Calculated properties

Q: What does LDA give for a sheet of Ga4SeS3 (+1.6% uniaxial strain in its plane, at right angles to a shortest lattice vector) (remark: doubtful)?
A: The E_vac − E_VBM is 6.35 eV.

Q: What does r2SCAN give for a two-dimensional crystal of Bi1 Sb1 Se1 Te2 (remark: doubtful)?
A: The E_vac − E_VBM is 5.45 eV.

Task: estimate the PBE result for a two-dimensional crystal of cadmium tin oxide CdSnO2 (remark: doubtful).
Answer: E_vac − E_VBM 5.10 eV

Q: What does TPSS give for a two-dimensional crystal of tin platinum sulfide SnPtS4 (ε_biax = +2% in plane)?
A: The E_vac − E_VBM is 6.34 eV.